Computed values

According to DFT-r2SCAN, TiMg₁₄CaO₁₆ in #47 has a magnetic ordering temperature in the mean-field approximation of 169 K, a Curie-Weiss temperature θCW of -160 K, an energy span of the magnon dispersion of 46 meV, a maximum spin wave speed c_max of 30 km/s and a magnon velocity (minimum) of 0.81 km/s. According to DFT-r2SCAN, Zn₃RuTi₄ in #123 has a plasma energy of 1.91 eV, a root-mean-square Fermi velocity of 2.61 ×10⁵ m/s, a figure of merit ρ0λ of 37.9 ×10⁻¹⁶ Ω m², a lowest plasma frequency ωp of 1.85 eV, a plasma frequency along the direction where it is highest of 2.02 eV and a figure of merit ρλ along the optimal transport axis of 34.3 ×10⁻¹⁶ Ω m². According to r²SCAN+U, MgV₂O₅B in #55 has a shortest B–O bond length of 1.38 Å, a shortest Mg–O bond length of 1.96 Å and a shortest V–O bond length of 1.98 Å. At the DFT-r2SCAN level, Au₄Pd₂La in #139 shows a width of the energy range where the principal components of Re ε differ in sign of 0.00 eV and an average interband contribution to Im(ε) in the 800–2500 nm range of 36. According to DFT-r2SCAN, Al₂Mn₂YC in #123 has an interband ε2 at 3 eV of 14 and an interband ε2 at 5 eV of 7.9. At the DFT-r2SCAN level, Zr4SnC2Bi in P-6m2 shows a real part of the dielectric function at 633 nm of 1.2 and an imaginary dielectric function ε2(633 nm) of 15. According to r²SCAN with spin–orbit coupling, Cs2Ag2ThS4 in C2/m has a magnitude of the valence-band spin splitting of 0.00 meV, a valence-band spin-splitting strength αv of 0.00 eV Å, a CB spin splitting of 0.00 meV and a coefficient α of the linear-in-k spin splitting in the conduction band of 0.00 eV Å. At the DFT-r2SCAN level, Sr₅B₄TeO₁₄ in #128 shows a bulk modulus K of 86 GPa. At the DFT-HSE06 level, CuBaBr₄ in #119 shows a maximum absolute site-projected moment within Cu spheres of 0.54 μ_B. At the DFT-r2SCAN level, Mn2Co3Ge in P-3m1 shows a plasma energy of 2.91 eV, a root-mean-square Fermi velocity of 2.90 ×10⁵ m/s, a figure of merit ρ0λ of 19.2 ×10⁻¹⁶ Ω m², a lowest plasma frequency ωp of 2.83 eV, a plasma frequency along the direction where it is highest of 3.07 eV and a figure of merit ρλ along the optimal transport axis of 17.8 ×10⁻¹⁶ Ω m². At the DFT-r2SCAN level, Zn₈Au₃Ba₃ in #71 shows a real part of the dielectric function at 633 nm of -5.2 and an imaginary dielectric function ε2(633 nm) of 14. At the DFT-r2SCAN level, InZn₂Zr₂ in #127 shows a 4d-projected electron count per Zr site in the occupied bands of 3.5, a centre of gravity of the occupied Zr 4d states with respect to the Fermi energy of -1.85 eV, a 3d-projected electron count per Zn site in the occupied bands of 9.9, a centre of gravity of the occupied Zn 3d states with respect to the Fermi energy of -7.52 eV, a 5s-projected electron count per In site in the occupied bands of 1.2 and a centre of gravity of the occupied In 5s states with respect to the Fermi energy of -6.33 eV. At the DFT-r2SCAN level, Cr₂WV₃ in #123 shows a Cr-projected spin moment magnitude from a calculation with spin-orbit coupling of 1.63 μ_B. According to DFT-r2SCAN, BiHgMgLi in #216 has a ratio of bulk modulus to shear modulus of 1.88, a compressional wave velocity of 2.93 km/s, a transverse speed of sound of 1.64 km/s, a mean acoustic wave velocity of 1.82 km/s, a characteristic Debye temperature Θ of 191 K and a minimal lattice thermal conductivity (k_min) of 0.43 W/m·K. According to DFT-r2SCAN, Cu₃Sr₂As₄ in #115 has a σ_abs/V for a small spherical nanoparticle in water at λ = 400–700 nm of 13 μm²/μm³ and a σ_abs/V for a small spherical nanoparticle in water at λ = 700–1350 nm of 6.3 μm²/μm³. At the r²SCAN+rVV10 shifted to the HSE06 gap level, VF₅ in #62 shows a static index of refraction (electronic only) of 1.74, an electronic contribution to the dielectric constant of 3.04, an optical constant n at 589 nm of 1.79, a long-wavelength birefringence of 0.081, a birefringence Δn at 589 nm of 0.089 and an Abbe number (νd) of 25. According to DFT-r2SCAN, PtRhNb₂ in #139 has a L* of 84, a CIELAB red-green coordinate a* of -2, a b* of 4 and a chroma (C*ab) of 5. At the r²SCAN shifted to the HSE06 gap level, AuLaS₂ in #57 shows a static index of refraction (electronic only) of 2.85, an electronic contribution to the dielectric constant of 8.14, an optical constant n at 589 nm of 3.20, a long-wavelength birefringence of 0.231, a birefringence Δn at 589 nm of 0.394 and a direct absorption onset at α = 1 μm⁻¹ of 2.34 eV. According to DFT-r2SCAN, Zn₄Pd₃MgSr₂ in #115 has a width of the energy range where the principal components of Re ε differ in sign of 0.00 eV and an average interband contribution to Im(ε) in the 800–2500 nm range of 39. At the r²SCAN+U+rVV10 shifted to the HSE06 gap level, MoNaRb₂Cl₆ in #225 shows a static index of refraction (electronic only) of 1.76, an electronic contribution to the dielectric constant of 3.11, an optical constant n at 589 nm of 1.80, an Abbe number (νd) of 30, a direct absorption onset at α = 1 μm⁻¹ of 4.55 eV and a theoretical absorption threshold measured from the band-gap energy of 1.00 eV. According to DFT-r2SCAN, Y₃La₂Si₄ in #14 has a theoretical E_gap of 0.00 eV. According to r²SCAN+rVV10 shifted to the HSE06 gap, CuKCsSb in #63 has a static index of refraction (electronic only) of 2.55, an electronic contribution to the dielectric constant of 6.49, an optical constant n at 589 nm of 3.19, a long-wavelength birefringence of 0.301, a birefringence Δn at 589 nm of 1.061 and a direct absorption onset at α = 1 μm⁻¹ of 2.10 eV. At the DFT-r2SCAN level, Zn₈Au₂Rh in #12 shows a bare conduction-electron plasma energy Ep of 6.84 eV, a smallest principal value of unscreened ħω_p of 6.01 eV, an energy of the lowest plasmon mode of 12.71 eV, a negative of the ratio of the real to the imaginary part of the permittivity at 633 nm of 1.0, a solar absorptance of an opaque sample of 25 % and a fraction of daylight transmitted by a 10-nm-thick film of 30 %. At the r²SCAN+rVV10 level, La₄SiSe₂S in #10 shows a bare conduction-electron plasma energy Ep of 3.77 eV, a smallest principal value of unscreened ħω_p of 3.55 eV, an energy of the lowest plasmon mode of 11.70 eV, a solar absorptance of an opaque sample of 61 %, a fraction of daylight transmitted by a 10-nm-thick film of 58 % and a width of the energy range where the principal components of Re ε differ in sign of 0.00 eV. At the r²SCAN+rVV10 level, YCs₃Sb₂Te₆ in #12 shows a 5s-projected electron count per Te site in the occupied bands of 1.8, a normalized first moment of the occupied Te 5s projected density of states about the VBM of -10.32 eV, a 5p-projected electron count per Te site in the occupied bands of 4.7 and a normalized first moment of the occupied Te 5p projected density of states about the VBM of -1.68 eV. According to r²SCAN+rVV10, Pu₂MnNa₃Te₆ in #12 has a spontaneous magnetization of 0.44 T and a spin polarization P at the Fermi energy of 100 %. At the DFT-r2SCAN level, ZnIr₂RuMg₂Y₃ in #38 shows a shear elastic modulus of 40.5 GPa, a Young's modulus of 107 GPa, a Poisson ratio of 0.32, a density ρ of 8.06 g/cm^3, an incompressibility K of 101 GPa and a universal elastic anisotropy index of 0.70. According to DFT-r2SCAN, K2Ca4Si8O21 in P-1 has a ratio of bulk modulus to shear modulus of 1.75, a compressional wave velocity of 6.79 km/s, a transverse speed of sound of 3.87 km/s, a mean acoustic wave velocity of 4.30 km/s, a characteristic Debye temperature Θ of 534 K and a minimal lattice thermal conductivity (k_min) of 1.4 W/m·K. According to r²SCAN+U+rVV10, MnAg₂Na₂Cl₆ in #12 has a m*_DOS (electrons) of 0.39 m0, an electron effective density of states (Nc) at 300 K of 6.2e+18 cm⁻³, a splitting between the lowest CB and the next like-spin CB of 0.92 eV, an effective mass (holes) of 2.1 m0, a density-of-states mass md* for holes of 2.7 m0 and an effective density of states for holes at T = 300 K of 1.1e+20 cm⁻³. According to r²SCAN+U, MoLiO₂ in #166 has a volume per atom of 10.2 Å³ per atom. According to r²SCAN+U, quadruple perovskite Fe₄Cu₃NdO₁₂ has a 2p-projected electron count per O site in the occupied bands of 5.0 and a normalized first moment of the occupied O 2p projected density of states about the VBM of -2.92 eV. According to r²SCAN+rVV10, Tm₂GeI₂ in #166 has a Bader volume averaged over Tm sites of 16.4 Å^3, a Bader volume averaged over Ge sites of 33.0 Å^3 and a Bader volume averaged over I sites of 44.8 Å^3.